DFT results

orthorhombic K₃O(N₃) (Cmmm)
functional: r2SCANh
E_form: -0.56 eV atom⁻¹